First-principles data

r²SCAN run on Cd2SeTe in P-4m2, #115 finished: V/N = 32.0 Å^3/atom